{"compound": "monoclinic AgLaO₁₂Ru₄", "space_group": "C2/m", "method": "hybrid DFT (HSE06)", "computed VBM–CBM gap [eV]": 1.6}
{"compound": "trigonal Lu₂S₄Zn", "space_group": "P3̄m1", "method": "hybrid DFT (HSE06)", "computed VBM–CBM gap [eV]": 1.9, "observed": "Lu2S4Zn (olivine type, Pnma): band gap 3.7 eV"}
{"compound": "NbMoO5", "space_group": "Cm", "system": "temperature: 300", "method": "Boltzmann equation in r²SCAN+U", "mean phonon Γ/ω (r2SCAN+U, 300 K) [%]": 1.4, "wave-like tunneling fraction of the lattice thermal conductivity at room temperature from the Boltzmann transport equation with r2SCAN+U [%]": 1.99}
{"compound": "monoclinic AlBeNO₃Si", "space_group": "P2₁/m", "system": "pair: Al Be", "method": "PET-MAD, in a cluster expansion on structures that the potential relaxed and DFT didn't", "disordering temperature T_dis (MLIP-CE) [K]": 2660, "anti-site defect concentration at T = 1000 K (MLIP-trained CE) [%]": 0.8, "chemical ordering energy from a cluster expansion fitted to a machine-learning potential [meV per atom]": 55}
{"compound": "triclinic BaLaN₃Nb₂O₃", "space_group": "P1", "system": "(001) facet", "method": "DFT (r2SCAN)", "surface formation energy [J m⁻²]": 1.1}
{"compound": "HgTi2O5", "space_group": "P-1", "method": "r²SCANh", "electronic dielectric constant": 5.05, "min. optical phonon freq. (Γ point) [cm⁻¹]": 53, "ω_max(Γ) with LO–TO splitting [cm⁻¹]": 900}
{"compound": "rhombohedral Ge₂SeTe", "space_group": "R3m", "system": "wavelength: 670, thickness: 2500, diameter: 30, bias: 5, gap: HSE06, bands: semilocal", "method": "a photodiode's simulation (drift-diffusion, with HSE06's gap and AMSET on r²SCAN's bands)", "photodiode cut-off frequency [GHz]": 6.67, "quantum efficiency η at λ = 670 nm [%]": 100, "bandwidth-efficiency product [GHz]": 6.67, "photocurrent density at saturation [A/cm²]": 1864.8}
{"compound": "trigonal Al₃Au₂", "space_group": "P3̄m1", "system": "(123̄2) facet", "method": "r²SCAN+rVV10", "work function φ [eV]": 4.4}
{"compound": "NaNi2O4", "space_group": "Imma", "method": "r²SCAN+U", "largest site-resolved magnetic moment [μ_B]": 1.05, "net magnetization [T]": 0.16, "E(lowest non-FM order) − E(FM) [meV per magnetic atom]": 5}
{"compound": "tetragonal In₃Sb₂Sn₃", "space_group": "P4̄m2", "system": "(101) facet", "method": "DFT (r2SCAN)", "surface formation energy [J m⁻²]": 0.6}
{"compound": "orthorhombic BeGeN₂", "space_group": "Pna2₁", "system": "temperature: 300", "method": "DFT (r2SCAN)", "r2SCAN Boltzmann-transport lattice thermal conductivity κl along the best-conducting direction at room temperature [W/m·K]": 68.94, "average lattice thermal conductivity κL at room temperature without isotope scattering (Boltzmann transport equation, r2SCAN) [W/m·K]": 79.80, "Γ_4ph/Γ_total of heat-carrying phonons at room temperature (r2SCAN, BTE) [%]": 1.0, "cutoff MFP giving half of the total lattice thermal conductivity at room temperature by the BTE with the r2SCAN meta-GGA [nm]": 305.6, "lattice thermal conductivity κa at room temperature from r2SCAN BTE calculations [W/m·K]": 66.04, "r2SCAN lattice thermal conductivity κL in the b direction at room temperature from the phonon Boltzmann equation [W/m·K]": 68.86}
{"compound": "tetragonal LuNbO₄ (lutetium niobate)", "space_group": "I4₁/amd", "method": "hybrid DFT (HSE06)", "static dielectric constant κ": 16, "observed": "LuNbO4 (C2/c): static permittivity 17.4 (ceramic, microwave frequency (GHz))"}
{"compound": "orthorhombic C₂N₄Si₅", "space_group": "Cmc2₁", "method": "hybrid DFT (HSE06)", "net magnetization [μ_B/atom]": 0.0}
{"compound": "rhombohedral CuO₂V", "space_group": "R3̄m", "system": "temperature: 300, grain: 50", "method": "Boltzmann equation in PET-OMat, on a structure that the potential relaxed and DFT didn't", "MLIP-BTE ⟨κ_lat⟩ at room temperature [W/m·K]": 16.10, "highest principal lattice thermal conductivity at room temperature from the Peierls–Boltzmann equation with a machine-learned force field [W/m·K]": 22.57, "Boltzmann-transport lattice thermal conductivity κl along the poorest-conducting direction at room temperature from a machine-learned force field [W/m·K]": 12.87, "anisotropy factor κ_lat(max)/κ_lat(min) at room temperature from the BTE with MLIP force constants": 1.75, "isotropic average of κl at room temperature in the absence of isotopic disorder (MLFF-based Boltzmann transport calculation) [W/m·K]": 16.20, "average phonon linewidth as a percentage of frequency at room temperature from a BTE calculation with a machine learning potential (MLP) [%]": 4.64}
{"compound": "B20 GaPd", "method": "DFT (r2SCAN)", "ρ [g/cm^3]": 9.92, "formation energy with respect to competing phases [meV per atom]": -75, "E_coh per atom [eV/atom]": 4.13, "density of states at the Fermi level [per eV per atom]": 0.26}
{"compound": "monoclinic Al₅As₂Ga₅Sb₈", "space_group": "P2", "method": "r²SCANh", "electronic dielectric constant": 11.14, "min. optical phonon freq. (Γ point) [cm⁻¹]": 64, "ω_max(Γ) with LO–TO splitting [cm⁻¹]": 349}
{"compound": "monoclinic Si₁₀Ta₂W₃", "space_group": "C2/m", "method": "Meep, on r²SCAN", "polarization extinction ratio (PER) of the wire grid at 365 nm [dB]": 55.3, "wire-grid transmission for the passed polarisation at 365 nm [%]": 57}
{"compound": "half-Heusler LuPdSb", "space_group": "F4̄3m", "method": "hybrid DFT (HSE06)", "computed VBM–CBM gap [eV]": 0.4}
{"compound": "trigonal MoV₂", "space_group": "P3̄m1", "method": "DFT (r2SCAN)", "lowest principal value of ρe-ph at room temperature from the r2SCAN functional [μΩ-cm]": 16.57, "ratio of the largest to the smallest principal resistivity calculated with r2SCAN": 1.18, "phonon-limited resistivity at 77 K from the Ziman formula (r2SCAN) [μΩ-cm]": 1.72, "temperature coefficient of the phonon-limited resistivity at room temperature in r2SCAN [% per K]": 0.390, "Drude mean free time of electrons at room temperature from the r2SCAN functional [fs]": 8.2, "ħω_p (r²SCAN) [eV]": 5.85}
{"compound": "orthorhombic NaO₆Pt₃", "space_group": "Cmmm", "method": "DFT (PBEsol)", "bulk modulus [GPa]": 184}
{"compound": "tetragonal CuF₄Na", "space_group": "I4/mcm", "method": "DFT (r2SCAN)", "bulk modulus [GPa]": 43}
{"compound": "tetragonal cadmium diphosphide", "system": "(001) facet", "method": "DFT (r2SCAN)", "ionization energy [eV]": 4.8}
{"compound": "rhombohedral Fe₆Sb₅Ta₄Ti", "space_group": "R3m", "method": "DFT (r2SCAN)", "net magnetization [μ_B/atom]": 0.1}
{"compound": "monoclinic As₃Cd₃Si", "space_group": "P2/c", "method": "r²SCAN+rVV10", "formation energy [eV/atom]": -0.1}